Simulation summary

Formula, Space group, System, Functional, Remark, Result
SnGe₃, Pmm2, -, EV93, -, density of electronic states g(E) within roughly 0.2 eV on either side of the Fermi level 0.027 states/eV per atom
Hg₅Se₃Te₂(100), Imm2, 8.9 Å thick film, LDA, "doubtful: the cells may differ in a second way, such as a distortion that only some of them made, so their differences needn't come from the stated change", valence band maximum below the vacuum level 5.29 eV
Sr2Pt2Sn, C2/c, "(010) surface, 8.9 Å film", HSE06, -, density of electronic states g(E) within roughly 0.2 eV on either side of the Fermi level 0.411 states/eV per atom
Pd₅SnSe₂, -, "neutral point defect Se_Sn in a sheet, supercell of 32 atoms", r2SCAN, -, theoretical E_gap (HOMO-LUMO) 0.000 eV
Ba₂SrRuO₆, R3̄, "point defect N_O, 1 out of 24", r2SCAN+rVV10, not the ground state, density of electronic states g(E) within roughly 0.4 eV on either side of the Fermi level 0.296 states/eV per atom; spin polarisation in the vicinity of the Fermi level 94.21 %; net μ_spin per cell 7 Bohr magnetons; maximum site-projected spin moment 1.255 Bohr magnetons
ZrTiSnS₆, P3m1, "point defect Ga_Ti, 1 out of 4", rVV10, "doubtful: the moment doesn't fit the electron count, so bands are partly filled on this k-mesh", net μ_spin per cell 0.539 Bohr magnetons; maximum site-projected spin moment 0.058 Bohr magnetons
Ba5Al5Sn, P-6m2, "Cd substituting for Sn, 1 in 4", PBEsol, -, energy of substitution 1.53 eV
La2W2O9, P-1, "P substituting for O (site 7 of 9), 1 in 18", LDA, -, net μ_spin per cell 1 Bohr magnetons; maximum site-projected spin moment 0.308 Bohr magnetons
MgNi₆In₅(100), C2/m, 6.5 Å thick film, r2SCAN+rVV10, doubtful: it includes the strain energy of another functional's geometry, specific surface energy 1.33 J/m^2
Ba2LaRuO6, R-3, "Y substituting for Ba, 1 in 6", PBEsol, not the ground state, net μ_spin per cell 8 Bohr magnetons; maximum site-projected spin moment 1.526 Bohr magnetons
SrCa2Zn2Si2, R-3m, "(11-20) surface, 4.2 Å film", HSE06, -, density of electronic states g(E) within roughly 0.2 eV on either side of the Fermi level 0.595 states/eV per atom
LaIrZn, -, "(11-20) film, about 11 Å thick, with Co for the outermost Ir", HSE06, -, theoretical energy gap 0.00 eV
Ca₄Pd₂CuAgP₄, Imm2, -, EV93, -, density of electronic states g(E) within roughly 0.4 eV on either side of the Fermi level 0.266 states/eV per atom
FePt₂Ni₉, P4/mmm, "point defect Ga_Pt, 1 out of 8", PET-OMat-S (machine-learned potential), -, energy of substitution -0.75 eV
YbCeSe₃, Cmcm, -, r2SCAN, -, formation energy per atom -2.03 eV/atom
Ba2InO3Cl, P4/nmm, "(100) surface, 10.5 Å film", HSE06, -, theoretical energy gap 2.91 eV